Relaxed structures from a DFT study of Ga on As's site near the interface of pseudomorphic In0.5Ga0.5As on InP(001)

They can include metastable forms and reference structures, such as a clean host or a free molecule. Learned potentials proposed many of the starting structures, and made any amorphous part.

A periodic cell (As55Ga25In72P40, charge -2), relaxed in HSE06:
192
Lattice="11.8138 0 0 0 11.8138 0 0 0 35.5036" pbc="T T T"
As 4.375 1.564 0.745
As 10.282 1.565 0.745
As 1.53 4.342 0.745
As 7.437 4.342 0.745
As 4.375 7.471 0.745
As 10.282 7.471 0.745
As 1.53 10.249 0.745
As 7.437 10.249 0.745
In 0 0 2.191
In 5.905 0 2.192
Ga 2.953 2.953 2.222
Ga 8.859 2.954 2.221
In -0.001 5.906 2.192
In 5.906 5.906 2.191
Ga 2.952 8.86 2.222
Ga 8.86 8.859 2.222
As 1.597 1.46 3.67
As 7.503 1.462 3.668
As 4.309 4.444 3.669
As 10.215 4.444 3.67
As 1.597 7.369 3.669
As 7.504 7.367 3.669
As 4.307 10.352 3.67
As 10.217 10.351 3.668
In 5.906 2.953 5.134
In 11.812 2.952 5.132
In 0 8.86 5.134
In 5.904 8.858 5.13
Ga 2.952 -0.001 5.157
Ga 8.861 0 5.151
Ga 2.953 5.907 5.153
Ga 8.859 5.905 5.157
As 4.322 1.474 6.604
As 10.229 1.473 6.604
As 1.584 4.431 6.599
As 7.49 4.43 6.608
As 4.322 7.38 6.604
As 10.228 7.382 6.604
As 1.583 10.337 6.608
As 7.49 10.339 6.595
Ga 8.86 2.949 8.076
Ga 2.951 2.955 8.071
In 0.002 5.905 8.091
In 5.905 5.906 8.099
Ga 2.955 8.858 8.076
Ga 8.855 8.863 8.068
In 5.91 11.81 8.09
In 11.811 11.812 8.099
As 1.592 1.489 9.537
As 7.498 1.478 9.541
As 4.312 4.418 9.541
As 10.224 4.418 9.536
As 1.592 7.39 9.539
As 7.495 7.402 9.537
As 4.323 10.323 9.538
As 10.212 10.326 9.539
Ga 2.961 0.002 11.002
In 5.902 2.943 11.033
In 11.812 2.951 11.037
Ga 2.954 5.907 11.017
Ga 8.861 5.912 10.998
In 5.909 8.863 11.049
In 11.805 8.857 11.027
Ga 8.852 11.805 11.024
As 7.487 4.458 12.448
As 1.585 10.356 12.446
As 4.324 1.45 12.483
As 10.226 1.458 12.477
As 1.584 4.447 12.482
As 4.319 7.364 12.485
As 10.23 7.357 12.473
As 7.491 10.35 12.502
Ga 2.955 2.949 13.934
Ga 8.842 2.968 13.906
Ga 2.943 8.878 13.922
In 5.918 5.904 13.994
In 11.812 5.906 14.004
Ga 8.868 8.84 13.951
In 0.01 11.801 13.976
In 5.897 11.807 14.032
As 1.587 1.51 15.413
As 7.521 1.533 15.395
As 4.313 4.395 15.419
As 10.216 4.382 15.411
As 1.599 7.42 15.419
As 7.487 7.407 15.424
As 4.293 10.275 15.426
As 10.235 10.312 15.394
Ga 8.864 5.904 16.848
Ga 2.952 0 16.853
In 5.897 2.921 16.936
Ga 2.958 5.909 16.865
In 11.785 8.846 16.933
Ga 8.806 11.772 16.866
In 0.004 2.956 16.951
In 5.973 8.938 17.016
As 10.275 1.382 18.326
As 1.548 4.532 18.345
As 7.442 4.516 18.345
As 4.369 7.289 18.321
As 1.527 10.427 18.346
As 4.34 1.375 18.371
As 10.273 7.255 18.362
Ga 7.476 10.483 18.365
In 8.805 8.914 19.847
In 8.854 2.927 19.902
In 2.945 2.954 19.899
In 0.002 5.897 19.946
In 5.906 5.924 19.942
In 2.97 8.86 19.895
In 5.958 11.76 19.923
In 11.786 11.808 19.949
P 1.462 1.494 21.408
P 7.352 1.525 21.438
P 4.436 4.411 21.406
P 10.337 4.403 21.408
P 1.47 7.407 21.406
P 7.397 7.386 21.417
P 4.409 10.334 21.425
P 10.36 10.291 21.43
In 8.861 0.002 22.823
In 2.955 5.911 22.847
In 11.806 2.949 22.889
In 5.915 2.979 22.912
In 8.852 5.897 22.861
In 0.018 8.873 22.907
In 5.902 8.856 22.859
In 2.937 11.809 22.865
P 7.386 10.343 24.341
P 4.42 1.477 24.359
P 10.326 1.466 24.361
P 1.48 4.438 24.355
P 7.39 4.448 24.395
P 4.426 7.379 24.358
P 10.336 7.374 24.358
P 1.486 10.347 24.395
In 11.804 0.003 25.828
In 8.861 2.947 25.826
In 2.951 2.955 25.818
In -0.001 5.907 25.818
In 5.903 5.921 25.831
In 2.964 8.859 25.829
In 8.856 8.864 25.804
In 5.908 11.812 25.805
P 1.473 1.48 27.31
P 7.378 1.47 27.307
P 4.427 4.433 27.309
P 10.34 4.43 27.309
P 1.476 7.381 27.308
P 7.384 7.395 27.311
P 4.44 10.341 27.31
P 10.329 10.335 27.308
In 2.954 0.001 28.766
In 0 2.956 28.772
In 5.905 2.953 28.764
In 2.951 5.907 28.773
In 8.86 5.909 28.766
In 5.91 8.867 28.774
In 11.811 8.86 28.764
In 8.855 11.811 28.771
P 7.387 4.424 30.247
P 1.48 10.33 30.247
P 4.424 1.485 30.251
P 10.33 1.483 30.251
P 1.481 4.424 30.256
P 4.425 7.392 30.251
P 10.331 7.391 30.251
P 7.389 10.332 30.261
In -0.001 0 31.697
In 5.904 0.003 31.701
In 2.953 2.953 31.736
In 8.858 2.954 31.733
In 5.906 5.907 31.697
In 11.812 5.908 31.7
In 2.952 8.861 31.733
In 8.861 8.86 31.738
P 1.47 1.455 33.196
P 7.377 1.457 33.197
P 4.436 4.452 33.196
P 10.341 4.452 33.196
P 1.47 7.363 33.196
P 7.377 7.361 33.196
P 4.434 10.359 33.197
P 10.343 10.359 33.197
In 5.906 2.954 34.646
In 11.813 2.953 34.645
In 0 8.86 34.646
In 5.906 8.86 34.645
In 2.952 0 34.693
In 8.859 0 34.693
In 2.953 5.907 34.693
In 8.859 5.906 34.693

A periodic cell (As55Ga25In72P40, charge +2), relaxed in HSE06:
192
Lattice="11.8138 0 0 0 11.8138 0 0 0 35.5036" pbc="T T T"
As 10.283 1.569 0.75
As 4.376 1.567 0.75
As 1.53 4.344 0.751
As 7.437 4.345 0.752
As 4.376 7.474 0.75
As 10.282 7.475 0.75
As 1.53 10.251 0.752
As 7.437 10.251 0.75
In 0.008 0.012 2.186
In 5.914 0.01 2.186
Ga 2.959 2.962 2.22
Ga 8.867 2.964 2.219
In 0.006 5.917 2.186
In 5.914 5.919 2.188
Ga 2.96 8.869 2.22
Ga 8.866 8.871 2.22
As 1.605 1.473 3.675
As 7.513 1.473 3.67
As 4.317 4.46 3.671
As 10.224 4.46 3.673
As 1.605 7.378 3.671
As 7.512 7.382 3.676
As 4.319 10.366 3.673
As 10.225 10.368 3.67
Ga 2.967 0.017 5.144
Ga 8.876 0.022 5.141
In 0.014 2.974 5.119
In 5.922 2.973 5.112
Ga 2.967 5.925 5.141
Ga 8.874 5.926 5.144
In 0.014 8.881 5.112
In 5.92 8.882 5.121
As 4.34 1.501 6.601
As 10.243 1.501 6.607
As 1.6 4.45 6.607
As 7.505 4.449 6.602
As 4.335 7.405 6.603
As 10.247 7.41 6.602
As 1.6 10.353 6.603
As 7.513 10.366 6.606
Ga 8.885 8.892 8.05
In 0.023 0.026 8.064
In 5.933 0.037 8.068
Ga 2.976 2.978 8.052
Ga 8.879 2.986 8.054
In 0.022 5.939 8.067
In 5.925 5.932 8.064
Ga 2.973 8.883 8.052
As 1.619 1.505 9.531
As 7.52 1.526 9.547
As 4.335 4.453 9.539
As 10.241 4.462 9.534
As 1.616 7.416 9.545
As 7.515 7.429 9.521
As 4.346 10.356 9.523
As 10.252 10.361 9.542
Ga 2.997 0.026 10.967
Ga 8.894 0.043 10.979
In 0.031 2.99 10.98
In 5.927 3 11.016
Ga 2.972 5.926 10.99
Ga 8.882 5.966 10.964
In 0.031 8.892 11.01
In 5.93 8.891 10.994
As 4.346 1.488 12.47
As 10.266 1.512 12.455
As 1.608 4.466 12.477
As 7.515 4.532 12.465
As 4.352 7.401 12.477
As 10.249 7.402 12.474
As 1.653 10.376 12.466
As 7.517 10.385 12.453
Ga 8.904 3.041 13.85
In 5.957 0.042 13.94
In 0.074 0.056 13.908
Ga 2.979 2.973 13.902
Ga 2.978 8.858 13.914
Ga 8.908 8.934 13.881
In 0.02 5.933 13.953
In 5.91 5.951 13.99
As 7.542 1.61 15.316
As 10.301 10.362 15.339
As 1.634 1.531 15.417
As 4.325 4.414 15.425
As 10.241 4.438 15.409
As 1.606 7.429 15.423
As 4.362 10.356 15.426
As 7.568 7.489 15.451
Ga 8.925 0.11 16.672
Ga 2.909 5.869 16.839
Ga 2.955 0.002 16.854
In 0.001 2.955 16.897
In 5.959 2.973 16.89
Ga 8.877 5.91 16.861
In 5.733 8.679 16.892
In 0.007 8.906 16.893
Ga 7.571 10.524 18.107
As 4.459 1.327 18.317
As 10.281 1.384 18.31
As 10.236 7.364 18.34
As 1.548 10.436 18.348
As 1.517 4.503 18.355
As 7.457 4.535 18.35
As 4.289 7.202 18.408
In 2.953 2.903 19.924
In 8.857 2.927 19.878
In 2.888 8.829 19.924
In 11.783 11.797 19.929
In 5.884 5.838 19.978
In 11.771 5.897 19.977
In 8.756 8.753 20.055
In 5.779 11.747 20.124
P 7.383 1.438 21.377
P 1.446 1.458 21.394
P 4.411 4.358 21.419
P 10.312 4.375 21.401
P 1.431 7.373 21.421
P 10.289 10.304 21.378
P 7.3 7.313 21.489
P 4.354 10.223 21.483
In 5.877 2.897 22.916
In 11.799 2.928 22.908
In 8.848 5.833 22.923
In 2.924 5.869 22.889
In 11.764 8.823 22.915
In 2.886 11.793 22.92
In 8.845 11.783 22.905
In 5.871 8.812 22.992
P 4.398 1.429 24.365
P 10.318 1.448 24.358
P 1.455 4.404 24.362
P 7.357 4.371 24.371
P 4.38 7.325 24.391
P 10.299 7.344 24.367
P 1.424 10.305 24.369
P 7.368 10.318 24.375
In 2.932 2.927 25.853
In 8.844 2.913 25.863
In 5.882 5.86 25.861
In 11.794 5.879 25.854
In 2.914 8.829 25.861
In 8.837 8.831 25.863
In 5.883 11.785 25.863
In 11.781 11.791 25.863
P 7.361 1.446 27.318
P 1.454 1.451 27.309
P 4.407 4.396 27.319
P 10.317 4.404 27.309
P 7.358 7.35 27.308
P 1.446 7.355 27.319
P 4.402 10.309 27.308
P 10.312 10.311 27.317
In 5.892 2.93 28.801
In 11.799 2.935 28.795
In 2.936 5.885 28.799
In 8.845 5.885 28.797
In 5.886 8.836 28.791
In 11.794 8.842 28.801
In 2.936 11.794 28.797
In 8.842 11.791 28.804
P 4.409 1.464 30.258
P 10.317 1.467 30.255
P 1.465 4.404 30.258
P 7.374 4.405 30.257
P 4.408 7.372 30.256
P 10.314 7.372 30.258
P 1.466 10.313 30.257
P 7.368 10.307 30.256
In 5.898 5.896 31.716
In 11.804 5.897 31.717
In 5.897 11.801 31.717
In 11.805 11.804 31.716
In 2.945 2.942 31.754
In 8.852 2.943 31.754
In 2.944 8.85 31.753
In 8.849 8.848 31.755
P 1.463 1.447 33.202
P 7.37 1.447 33.201
P 4.428 4.443 33.201
P 10.334 4.444 33.202
P 1.463 7.354 33.202
P 7.368 7.353 33.203
P 4.427 10.349 33.202
P 10.334 10.35 33.2
In 2.952 -0.001 34.701
In 8.859 0 34.701
In -0.001 2.953 34.652
In 5.906 2.953 34.652
In 2.952 5.906 34.701
In 8.859 5.906 34.701
In 5.905 8.86 34.653
In 11.812 8.861 34.652

A periodic cell (As111Ga49In144P80, charge +2), relaxed in HSE06:
384
Lattice="11.8138 11.8138 0 -11.8138 11.8138 0 0 0 35.5036" pbc="T T T"
As -1.535 1.57 0.748
As 1.535 4.339 0.746
As -7.443 7.476 0.748
As -1.535 7.477 0.747
As 4.372 7.476 0.744
As -4.372 10.246 0.746
As 1.535 10.246 0.744
As 7.442 10.245 0.746
As -7.442 13.383 0.745
As -1.535 13.384 0.743
As 4.371 13.383 0.746
As -4.372 16.153 0.743
As 1.535 16.152 0.746
As 7.441 16.153 0.749
As -1.536 19.29 0.745
As 1.535 22.059 0.748
In 0.003 0.004 2.178
Ga -2.951 2.958 2.23
Ga 2.956 2.957 2.227
In -5.905 5.912 2.179
In 0.003 5.911 2.175
In 5.91 5.911 2.173
Ga -8.858 8.863 2.228
Ga -2.951 8.865 2.227
Ga 2.956 8.864 2.225
Ga 8.862 8.863 2.227
In -5.904 11.817 2.174
In 0.003 11.818 2.172
In 5.909 11.817 2.176
Ga -2.951 14.772 2.223
Ga 2.955 14.77 2.227
In 0.002 17.724 2.174
As -1.594 4.461 3.672
As 4.314 4.459 3.668
As -4.307 7.368 3.672
As 1.6 7.365 3.668
As -7.5 10.366 3.669
As -1.594 10.369 3.667
As 4.311 10.366 3.669
As 10.219 10.365 3.67
As -10.212 13.272 3.672
As -4.306 13.273 3.665
As 1.598 13.271 3.669
As 7.506 13.271 3.671
As -1.596 16.273 3.667
As 4.31 16.273 3.67
As -4.307 19.177 3.669
As 1.598 19.177 3.669
In 0.007 2.963 5.111
In -5.902 8.871 5.113
In 0.004 8.87 5.106
In 5.911 8.867 5.107
Ga -2.948 11.826 5.148
In -5.9 14.775 5.106
In 0.002 14.774 5.108
In 5.91 14.775 5.11
In 0.005 20.68 5.11
Ga -2.949 5.918 5.155
Ga 2.959 5.915 5.15
Ga -8.853 11.82 5.154
Ga 2.956 11.821 5.152
Ga 8.865 11.821 5.153
Ga -2.949 17.726 5.152
Ga 2.956 17.727 5.153
As -4.32 4.433 6.601
As 1.593 4.432 6.603
As -1.579 7.408 6.603
As 4.327 7.401 6.602
As -10.223 10.334 6.602
As -4.315 10.347 6.601
As 1.586 10.337 6.603
As 7.495 10.336 6.602
As -7.48 13.307 6.602
As -1.582 13.31 6.604
As 4.323 13.309 6.603
As 10.235 13.309 6.602
As -4.317 16.241 6.603
As 1.585 16.243 6.602
As -1.579 19.212 6.603
As 4.325 19.215 6.601
In 0.011 0.012 8.059
Ga -2.945 2.971 8.06
In -5.903 5.92 8.063
In 0.011 5.924 8.059
In 5.914 5.916 8.059
Ga -8.854 8.868 8.067
Ga -2.946 8.884 8.063
Ga 2.958 8.871 8.063
Ga 8.868 8.871 8.062
In -5.892 11.831 8.07
In 0.003 11.825 8.063
In 5.912 11.826 8.059
Ga -8.847 14.778 8.062
Ga -2.948 14.778 8.071
Ga 2.955 14.778 8.066
In 0.004 17.729 8.067
As 4.328 4.443 9.54
As -1.584 4.454 9.528
As -4.315 7.413 9.524
As 1.601 7.398 9.543
As -7.483 10.346 9.532
As 10.233 10.349 9.531
As -1.584 10.357 9.546
As 4.318 10.352 9.533
As -10.205 13.3 9.529
As 1.59 13.302 9.538
As 7.503 13.307 9.528
As -1.586 16.254 9.545
As 4.313 16.26 9.535
As -4.307 19.204 9.534
As 1.598 19.202 9.539
As -4.305 13.308 9.555
In 0.021 2.979 10.974
Ga -2.944 5.949 10.971
Ga 2.961 5.914 10.996
In -5.905 8.871 11.009
In 0.007 8.873 11.004
In 5.913 8.872 10.98
Ga -8.836 11.828 10.986
Ga -2.946 11.827 11.018
Ga 2.955 11.827 10.992
Ga 8.879 11.841 10.977
In -5.9 14.788 11.017
In 0.003 14.776 11.01
In 5.912 14.787 10.987
Ga -2.946 17.736 10.999
Ga 2.957 17.73 11.009
In 0.011 20.688 10.993
As -4.327 4.497 12.428
As 7.502 10.363 12.443
As 10.25 13.313 12.445
As 1.596 4.451 12.473
As -1.578 7.394 12.474
As 4.339 7.393 12.472
As -10.197 10.348 12.451
As -4.319 10.354 12.481
As 1.591 10.367 12.483
As -7.48 13.293 12.479
As -1.577 13.3 12.496
As 4.315 13.305 12.46
As -4.302 16.273 12.499
As 1.587 16.258 12.486
As -1.57 19.196 12.472
As 4.321 19.199 12.485
Ga -2.919 3.047 13.826
Ga 2.965 2.967 13.914
Ga -8.856 8.872 13.93
Ga -2.952 8.869 13.922
Ga 2.945 8.852 13.901
Ga 8.899 8.914 13.872
In -11.753 11.86 13.897
In 5.933 11.851 13.904
Ga 2.958 14.776 13.93
In -5.903 5.92 13.967
In 0.011 5.923 13.951
In 5.903 5.919 13.967
In -5.902 11.819 13.968
In 0.002 11.822 13.982
Ga -2.948 14.775 13.95
In 0.007 17.73 13.972
As 10.284 10.344 15.336
As 7.499 13.441 15.274
As -1.588 4.428 15.402
As 4.322 4.414 15.424
As -4.308 7.418 15.415
As 1.603 7.419 15.42
As -7.499 10.32 15.419
As -1.599 10.32 15.42
As 4.321 10.373 15.393
As -10.199 13.328 15.412
As -4.307 13.315 15.425
As 1.612 13.319 15.435
As -1.587 16.239 15.438
As 4.307 16.229 15.424
As 1.589 19.23 15.428
As -4.233 19.257 15.431
Ga 8.876 11.939 16.584
In 5.673 8.615 16.719
Ga -2.946 5.923 16.847
Ga 2.909 5.867 16.844
In -0.012 2.946 16.884
In -5.905 8.865 16.912
In -0.015 8.858 16.907
Ga -8.852 11.818 16.856
Ga -2.957 11.811 16.869
Ga 2.937 11.802 16.884
In -5.908 14.756 16.916
In -0.001 14.763 16.924
In 5.944 14.801 16.89
Ga -2.937 17.711 16.912
Ga 2.953 17.732 16.869
In -0.001 20.706 16.91
Ga 7.708 10.55 18.208
As -4.363 4.541 18.344
As -10.272 10.434 18.346
As 4.468 13.133 18.321
As 10.242 13.161 18.306
As 4.373 19.11 18.349
As 1.511 4.499 18.356
As 4.321 7.232 18.413
As -1.537 7.292 18.35
As -4.374 10.429 18.351
As 1.52 10.425 18.353
As -7.443 13.195 18.352
As -1.537 13.197 18.353
As -4.374 16.323 18.358
As 1.538 16.333 18.355
As -1.592 19.191 18.373
In -2.948 2.951 19.867
In 2.888 8.846 19.923
In -8.858 8.861 19.909
In -2.959 8.86 19.908
In 11.793 11.795 19.934
In -8.88 14.739 19.91
In -2.956 14.751 19.922
In 2.98 14.751 19.917
In -5.905 5.917 19.954
In -0.024 5.892 19.957
In -5.909 11.808 19.958
In -0.016 11.811 19.965
In -5.912 17.654 19.988
In -0.018 17.741 19.968
In 8.725 8.815 20.074
In 5.765 11.831 20.191
P 1.439 1.474 21.399
P -1.487 4.382 21.402
P -4.437 7.403 21.407
P 1.446 7.376 21.422
P -7.381 10.312 21.407
P -1.476 10.308 21.41
P -4.442 13.303 21.412
P 1.484 13.297 21.399
P 7.414 13.286 21.408
P -7.407 16.187 21.422
P -1.472 16.217 21.405
P 4.45 16.212 21.401
P 1.472 19.218 21.405
P -1.493 22.118 21.41
P 7.318 7.317 21.504
P 4.374 10.23 21.489
In -0.012 2.937 22.906
In -2.963 5.895 22.862
In 2.936 5.882 22.883
In -0.022 8.846 22.913
In -5.91 8.857 22.904
In -8.875 11.799 22.864
In -2.959 11.805 22.874
In 2.908 11.813 22.924
In 8.873 11.787 22.913
In -5.918 14.741 22.917
In 0.007 14.761 22.902
In 5.896 14.759 22.919
In -2.94 17.662 22.926
In 2.951 17.709 22.868
In -0.005 20.65 22.915
In 5.888 8.812 22.996
P 4.423 19.18 24.349
P 1.464 4.416 24.362
P 4.39 7.336 24.4
P -1.496 7.357 24.358
P -4.43 10.336 24.357
P 1.457 10.318 24.38
P 7.381 10.328 24.38
P -7.407 13.264 24.358
P -1.479 13.277 24.35
P 4.424 13.268 24.364
P 10.33 13.275 24.373
P -4.442 16.214 24.383
P 1.484 16.241 24.355
P 7.389 16.234 24.354
P -1.486 19.176 24.369
P 1.469 22.147 24.355
In -0.012 5.893 25.84
In -2.963 8.849 25.835
In -5.916 11.8 25.836
In -0.017 11.808 25.849
In -2.953 14.741 25.849
In -8.871 14.751 25.84
In 2.949 14.761 25.843
In 8.854 14.756 25.848
In 0.003 17.706 25.846
In 5.899 17.71 25.832
In 2.948 20.66 25.831
In -0.002 23.613 25.847
In 2.934 8.844 25.865
In 5.9 11.802 25.858
In -5.914 17.692 25.863
In -2.955 20.655 25.857
P -1.484 4.42 27.31
P -4.439 7.37 27.3
P 1.457 7.365 27.317
P -7.391 10.324 27.301
P -1.487 10.324 27.307
P 4.422 10.325 27.314
P -10.345 13.278 27.31
P -4.439 13.271 27.308
P 1.472 13.281 27.305
P 7.377 13.281 27.312
P -7.397 16.221 27.317
P -1.478 16.231 27.305
P 4.429 16.235 27.304
P -4.439 19.181 27.313
P 1.474 19.188 27.305
P -1.48 22.14 27.311
In -0.006 2.943 28.786
In -2.961 5.899 28.785
In 2.945 5.894 28.79
In -5.913 8.849 28.778
In 5.902 8.85 28.789
In -0.011 8.852 28.788
In -8.863 11.802 28.784
In -2.961 11.8 28.788
In 2.947 11.807 28.789
In 8.857 11.804 28.789
In -5.91 14.751 28.787
In -0.002 14.759 28.785
In 5.902 14.761 28.787
In -2.954 17.708 28.788
In 2.952 17.713 28.785
In -0.001 20.663 28.786
P -1.486 13.289 30.248
P 1.474 4.412 30.255
P -1.491 7.382 30.254
P 4.418 7.381 30.252
P -4.433 10.317 30.251
P 1.475 10.322 30.251
P 7.384 10.322 30.253
P -7.394 13.285 30.253
P 4.421 13.292 30.252
P 10.327 13.29 30.254
P -4.429 16.226 30.251
P 1.48 16.23 30.25
P 7.384 16.23 30.253
P -1.485 19.196 30.251
P 4.422 19.197 30.251
P 1.479 22.135 30.252
In -0.005 5.901 31.709
In -2.959 8.854 31.747
In 2.95 8.855 31.745
In -5.91 11.805 31.708
In -0.003 11.809 31.707
In 5.905 11.81 31.708
In -8.863 14.759 31.745
In -2.955 14.761 31.744
In 2.952 14.763 31.746
In 8.858 14.763 31.746
In -5.909 17.714 31.706
In 0 17.716 31.707
In 5.904 17.716 31.709
In -2.954 20.668 31.745
In 2.952 20.668 31.745
In -0.002 23.622 31.708
P -1.474 4.448 33.199
P 4.433 4.447 33.196
P -4.44 7.357 33.2
P 1.467 7.358 33.197
P -7.381 10.353 33.199
P -1.474 10.354 33.196
P 4.433 10.355 33.196
P 10.341 10.355 33.197
P -10.346 13.264 33.199
P -4.438 13.264 33.195
P 1.469 13.265 33.196
P 7.375 13.266 33.199
P -1.472 16.261 33.195
P 4.434 16.262 33.198
P -4.438 19.172 33.195
P 1.469 19.172 33.198
In 0 2.952 34.649
In -5.908 8.859 34.65
In -0.001 8.859 34.647
In 5.907 8.859 34.646
In -5.907 14.765 34.645
In 0.001 14.767 34.646
In 5.907 14.767 34.649
In 0.001 20.673 34.648
In -2.954 5.905 34.697
In 2.953 5.905 34.694
In -8.861 11.812 34.696
In -2.953 11.813 34.694
In 2.954 11.813 34.694
In 8.861 11.813 34.696
In -2.953 17.72 34.692
In 2.954 17.72 34.696
